Formula & Case & Method & Remark & ΔE$_{ads}$ of the pre-reaction complex (negative when bound) [eV] & ΔE$_{rxn}$ (separated reactants → separated products) [eV] & Energy of the adsorbed products relative to the separated reactants, prior to desorption [eV] & Desorption energy of the gas-phase product [eV] \\
\hline
α-cristobalite SiO$_2$(101) with a single-silanol density of 4.9 nm⁻² & reaction O-GaEt2* + H2 → O-GaHEt* + C2H6 (co-reactant's ligand exchange; following O-H* + GaEt3 → O-GaEt2* + C2H6; the grafted Ga is bonded to one O and one OH of the surface), simulation cell of area 1.63 nm² & HSE06-D3(BJ)//r2SCAN+rVV10 & not checked against measurements & -0.09 & -0.43 & -0.72 & 0.28 \\